First-principles data

DFT-r2SCAN predicts that BaSnF6 (barium hexafluorostannate) (Cmme) has an E(VB) − E(VB−1) of 0.00 eV.

r²SCAN+rVV10 predicts that AgSb2SnTe4 (P2/m) has a tellurium 5p density of states at the Fermi energy per eV per tellurium atom of 0.20.

DFT-r2SCAN predicts that C2CsN7O6 (P-1) has a Cs 5p orbital occupancy per atom of 6.0, an occupied Cs 5p band centre relative to the VBM of -5.57 eV, a C 2p orbital occupancy per atom of 2.1, an occupied C 2p band centre relative to the VBM of -5.37 eV, a N 2p orbital occupancy per atom of 2.7 and an occupied N 2p band centre relative to the VBM of -4.36 eV.

r²SCAN+U predicts that CoO4Pt (Fdd2) has a magnetic moment of 0.17 μB/atom.

DFT-r2SCAN predicts that La2RuIr3Ga4 (P-4m2) has a real relative permittivity (n² − k²) at 633 nm of -1.0 and an optical dielectric constant (imaginary part, 633 nm) of 24.

DFT-r2SCAN predicts that Na3Pt2Sr7 (Cmmm) has a strontium 4d density of states at the Fermi energy per eV per strontium atom of 0.49 and a platinum 5d density of states at the Fermi energy per eV per platinum atom of 0.054.

DFT-r2SCAN predicts that YCoSn3 (I4mm) has an imaginary part of the interband dielectric function at 3 eV of 20 and an imaginary part of the interband dielectric function at 5 eV of 9.4.

DFT-r2SCAN predicts that RhPb (P6/mmm) has a bare Drude plasma energy of 5.15 eV, a lowest bare plasma energy over all polarisations of 2.70 eV, a first (lowest) plasmon energy of 9.21 eV, a plasmonic figure of merit −ε′/ε″ at 633 nm of 0.20, a solar absorptance αs (opaque) of 39 % and a daylight transmittance of a 10 nm film of 24 %.